DFT results

compound & case & method & remark & result \\
\hline
bare (110)-oriented tungsten surface & ordered monolayer of the amine C6H7N (R-NH2 → RNH2*, R = phenyl) & rev-vdW-DF2 & not checked against measurements; a small difference, which magnifies errors & ΔE per added molecule (3.54 → 4.04 molecules/nm², ΔE < 0 favorable) -1.7 eV; ΔE per added molecule (4.04 → 4.72 molecules/nm², ΔE < 0 favorable) 0.7 eV \\
amorphous Al₂O₃ with 7.2 OH/nm² & inhibitor layer of trimethoxy(phenyl)silane (bound by SiPh(OMe)3 + H* → SiC8H11O2* + CH4O), surface cell area 1.11 nm² & rev-vdW-DF2//r2SCAN+rVV10 & r2SCAN+rVV10 missed its lab check on layers' densities and losses; one patch of a glass that a learned potential made; sensitive to the site; the slab has a lower form & reaction energy per added molecule from 0 to 0.9 per nm² -1.08 eV; reaction energy per added molecule from 0.9 to 1.8 per nm² -0.87 eV \\
Mo (110), bare & inhibitor layer of (diethylamino)trimethylsilane (bound by SiMe3(NEt2) → C4H10N* + SiC3H9*), surface cell area 1.54 nm² & r2SCAN+rVV10 & this method missed its lab check on layers' densities and losses & reaction energy per added molecule from 0 to 0.7 per nm² -2.74 eV; reaction energy per added molecule from 0.7 to 1.3 per nm² -2.54 eV; reaction energy per added molecule from 1.3 to 2 per nm² 0.41 eV \\
bare Cu(111) & inhibitor layer of (dimethylamino)trimethylsilane (bound by SiMe3(NMe2) → SiC5H14N* + ½ H2), 1.48 nm² cell & optB88-vdW//r2SCAN+rVV10 & r2SCAN+rVV10 missed its lab check on layers' densities and losses; this layer may not form & reaction energy per added molecule from 0 to 0.7 per nm² 0.15 eV; reaction energy per added molecule from 0.7 to 1.3 per nm² 0.21 eV; reaction energy per added molecule from 1.3 to 2 per nm² 0.04 eV \\
a-Si₃N₄ with an areal density of 4.3 per nm² for NH₂ and 4.3 per nm² for NH & inhibitor layer of imidazole (bound by imidazole → C3H3N2* + H*, opening a bond of the surface), surface cell area 1.16 nm² & HSE06-D3(BJ)//r2SCAN+rVV10 & r2SCAN+rVV10 missed its lab check on layers' densities and losses; one patch of a glass that a learned potential made; sensitive to the site; the slab has a lower form; this layer may not form & reaction energy per added molecule from 0 to 0.9 per nm² -1.42 eV \\
bare Cu2O(111) & ordered monolayer of the alcohol C10H5F17O (R-OH → RO* + H*, R = 1H,1H,2H,2H-perfluorodecyl, H* on a surface anion) & optB88-vdW on rev-vdW-DF2 geometries & not checked against measurements; a non-stoichiometric surface may be more stable; a small difference, which magnifies errors; at one density or more, protons moved, so the layer isn't quite the equation's product; at one density or more, includes a rearrangement of the surface; at one density or more, the reference surface relaxed to a lower form & ΔE per added molecule (1.61 → 2.15 molecules/nm², ΔE < 0 favorable) -2.1 eV \\
bare (0001)-oriented cobalt surface & ordered monolayer of the alcohol C4H10O (R-OH → RO* + ½ H2, R = butyl) & rev-vdW-DF2 & not checked against measurements; a small difference, which magnifies errors & ΔE per added molecule (3.81 → 4.76 molecules/nm², ΔE < 0 favorable) -0.6 eV; ΔE per added molecule (4.76 → 5.44 molecules/nm², ΔE < 0 favorable) -0.4 eV \\
hydroxylated hexagonal La₂O₃(0001) slab with a surface OH concentration of 10.0 nm⁻² & inhibitor layer of butanethiol (bound by BuSH + OH* → C4H9S* + H2O), surface cell area 1.20 nm² & ωB97M-V//r2SCAN+rVV10 & r2SCAN+rVV10 missed its lab check on layers' densities and losses; the slab has a lower form & reaction energy per added molecule from 5 to 5.8 per nm² 0.00 eV; reaction energy per added molecule from 5.8 to 6.7 per nm² 0.96 eV \\
bare (0001)-oriented ruthenium surface & ordered monolayer of the phosphonic acid C12H11O3P (R-PO(OH)2 → RPO3H* + ½ H2, R = biphenyl-4-yl) & r2SCAN+rVV10 on rev-vdW-DF2 geometries & not checked against measurements; a small difference, which magnifies errors & ΔE per added molecule (3.17 → 3.97 molecules/nm², ΔE < 0 favorable) -3.8 eV; ΔE per added molecule (3.97 → 4.54 molecules/nm², ΔE < 0 favorable) -2.9 eV \\
adsorbate-free monoclinic ZrO₂(1̄11) surface & ordered monolayer of the amine C4H11N (R-NH2 → RNH2*, R = butyl) & rev-vdW-DF2 & not checked against measurements; a small difference, which magnifies errors & ΔE per added molecule (2.25 → 4.51 molecules/nm², ΔE < 0 favorable) -1.0 eV \\
bare anatase TiO2(101) & ordered monolayer of the phosphonic acid C2H7O3P (R-PO(OH)2 → RPO3H* + H*, R = ethyl, H* on a surface anion) & r2SCAN+rVV10 on rev-vdW-DF2 geometries & not checked against measurements; a small difference, which magnifies errors; at one density or more, protons moved, so the layer isn't quite the equation's product & ΔE per added molecule (3.45 → 5.17 molecules/nm², ΔE < 0 favorable) -1.5 eV \\
clean TiN(100) & inhibitor layer of isopropanol (bound by iPrOH → C3H7O* + ½ H2), surface cell area 1.78 nm² & rev-vdW-DF2//r2SCAN+rVV10 & r2SCAN+rVV10 missed its lab check on layers' densities and losses; its electronic state is in doubt & reaction energy per added molecule from 0 to 0.6 per nm² -1.26 eV; reaction energy per added molecule from 0.6 to 1.1 per nm² -1.37 eV; reaction energy per added molecule from 1.1 to 1.7 per nm² -1.39 eV; reaction energy per added molecule from 1.7 to 2.2 per nm² -1.43 eV; reaction energy per added molecule from 2.2 to 2.8 per nm² -1.43 eV; reaction energy per added molecule from 2.8 to 3.4 per nm² -1.41 eV \\